Calculated properties

Formula, Symmetry, Case, Functional, Remark, Result
formation of the SiH2⁺/H⁻ ion pair in electron collisions with free SiH3 molecules, -, -, B2GP-PLYP-D3(BJ)//ωB97X-D3(BJ), not checked against measurements, minimum energy thermochemically required for the reaction at 0 K 11.34 eV
gaseous Mo(CO)2(PH3)⁺, -, "doublet, cation of: dicarbonyl(phosphine)molybdenum", ωB97X-D3(BJ), a ground state's spin is unsure, zero-point energy 1.211 eV
monoclinic HfO2(-111) ALD starting surface with 2.3 terminal hydroxyls and 2.3 bridging hydroxyls (OH) per nm², -, "reaction O-MoCl4* + H2O → O-MoCl3(OH)* + HCl (co-reactant's ligand exchange; following O-H* + MoCl5 → O-MoCl4* + HCl; the grafted Mo is bonded to two O of the surface), 1.31 nm² cell", r2SCAN+rVV10, -, "ΔE_ZPE of the intrinsic activation barrier (adsorbed state → TS) -0.04 eV; zero-point energy correction to the transition-state energy relative to the separated reactants 0.07 eV; ΔZPE_ads before reaction 0.10 eV; zero-point vibrational contribution to the energy of reaction, from isolated reactants to isolated products -0.07 eV"
O vacancy plus added NH near the interface between amorphous SiO2 and the amorphous InGaZnO4 beneath it, -, 3.3 Å into the amorphous InGaZnO4 from interface 1, HSE06 hybrid DFT, one site in one model; a metastable level; the glass itself may hold the carrier; this method missed its lab check, (+1/0) charge transition level above the a-InGaZnO4 VBM 0.95 eV
zinc-blende InAs, F-43m, Ba on In's site, DD-RSH-CAM, -, "nearest-neighbour distance dNN of Ba (neighbour: As), charge +1 3.02 Å; distance of the Ba atom from the lattice site, charge +1 1.37 Å; nearest-neighbour distance dNN of Ba (neighbour: As), charge 0 2.97 Å; distance of the Ba atom from the lattice site, charge 0 1.25 Å"
β-Si3N4, -, "vacancy-magnesium pair (V_{N}–Mg_{Si}), charge +1, on the N site with 3 Si at 1.73 Å", r2SCAN meta-GGA, such values missed their lab check, "initial-state shift in N 1s core-electron binding energy (ΔCEBE) from its perfect-crystal value, for a single atom 3.7 Å from the defect center 1.60 eV"
α-Al2O3, R-3c, interstitial tantalum atom (Ta_{i}), HSE06 hybrid DFT, "a lower state may be missing; the guest may have taken a host atom's site; spin-orbit coupling matters here, and is left out; less sure for a partly filled d or f shell; an unsure finite-size correction; the host's gap may be too narrow; this method missed its lab check", transition level ε(4+/5+) measured down from the CBM 4.98 eV
"initially bare α-quartz SiO2(0001), closed by siloxane bridges, after adsorbing 4.9 HBr per nm²", -, 1.44 nm² cell, r2SCAN+rVV10, "a rebuilt layer, which a real surface needn't reach; from a provisional projection", "ICOHP(H-O), mean for added H bonded to 1 O -9.03 eV; mean ICOBI per H–O bond, added H with 1 O neighbours 0.75"
a-InGaZnO4 (cooling rate 270 K/ps), -, "Ga atom (bonded to 4 O at 1.82 to 1.91 Å), defect-free, quenched sample 6", r2SCAN meta-GGA, such values missed their lab check; a learned potential made the glass, ⁷¹Ga QCC (C_Q) -24.5 MHz; quadrupole asymmetry parameter η 0.27
Sr-site-substituted SrTiO3 in the perovskite structure (3 Ba per 8 f.u.), -, "one quasi-random cell, stress-free, space group Cm, pseudocubic axes a ≤ b ≤ c", r2SCAN+rVV10, "this method missed its lab check; the cell is polar, so this may be a frozen ferroelectric's response; omits the quantum motion that keeps real SrTiO3 non-polar", soft TO mode frequency for E ∥ a 98 cm^-1; frequency of the soft mode polarized along b 125 cm^-1; soft-mode frequency along the c axis 125 cm^-1; proportion of the ionic dielectric response along a arising from the soft phonon 0.16; Δε_soft/ε_ion along b 0.21; soft-mode share of the c-axis lattice permittivity 0.21
gas-phase reaction CH3CH2CH2CH2CH3 → CH3CH2CH2 + C2H5, -, -, a collision-limit estimate on ωB97M-V//PBE0-D3(BJ) with Lindemann falloff, not checked against measurements, "log₁₀ kub (s⁻¹), upper bound at T = 300 °C and p(N2) = 100 Pa -12.4"
"SiHMe3 adsorbed on 4H-SiC(0001), with one OH on each top Si atom", -, "coverage 1.02 per nm², intact", ωB97M-V//r2SCAN+rVV10, not checked against measurements; an idealized termination, binding energy to the surface (negative if bound) -0.38 eV